{"compound": "Sr2ZnS2F2", "space_group": "P-4m2, No. 115", "method": "DFT-LDA", "remark": "doubtful", "hole mass (harmonic mean over directions) [m_e]": 0.900}
{"compound": "CaSn2Te3", "space_group": "P-3m1", "method": "MS0", "mean electron mass [m_e]": 0.18}
{"compound": "NbCu2", "space_group": "I4/mmm, No. 139", "method": "BEEF-vdW", "remark": "without LO-TO splitting", "top optical phonon [cm-1]": 210}
{"compound": "Tl2PBi", "space_group": "I-42d, No. 122", "method": "MACE-MPA-0 (machine-learned potential)", "volume [Å³/atom]": 34}
{"compound": "ordered Sc2P0.5As0.5Bi", "space_group": "P2/m, No. 10", "system": "external pressure of 0.5 GPa", "method": "MACE-MPA-0 (machine-learned potential)", "volume [Å³/atom]": 23}
{"compound": "Pt2NiGa", "space_group": "P4/mmm", "system": "+2.25% shear strain between [001] and [100]", "method": "SCAN+rVV10", "net moment [μB/atom]": 0.2}
{"compound": "Ca3CdO4", "space_group": "Pm-3m, No. 221", "method": "r²SCAN", "energy of formation [eV/atom]": -2.7}
{"compound": "TaWGe", "space_group": "P4/nmm, No. 129", "system": "constrained to the TaVGe lattice", "method": "GGA-PBEsol", "resistivity times mean free path, ρλ (along c) [10⁻¹⁶ Ω m²]": 20.55}
{"compound": "MgLaPd2Ge", "space_group": "I-4m2", "method": "MACE-MPA-0 (machine-learned potential)", "lowest optical phonon at the zone centre (negative if imaginary) [cm⁻¹]": 61.53}
{"compound": "Au2CdGeSe2Te2", "space_group": "Fmm2, No. 42", "method": "r²SCAN", "energy of formation [eV/atom]": -0.2}
{"compound": "InGa2AsP2", "space_group": "I-4m2", "method": "PET-MAD-S 1.6 (machine-learned potential)", "energy of formation [eV/atom]": -0.4}
{"compound": "PtNbSe4", "space_group": "P2/m, No. 10", "method": "r²SCAN", "remark": "doubtful: it includes the strain energy of another functional's geometry", "energy of formation [eV/atom]": -0.6}